First-principles data

crystal, space group, theory, remark, enthalpy of mixing ΔH_mix from the P4/nmm end members ZrS and ZrSe [meV per atom]
Zr4SeS3, I4mm, HSEsol, doubtful: it includes the strain energy of another functional's geometry, 13.61
Zr4Se3S, I4mm, r2SCAN meta-GGA, doubtful, 13.80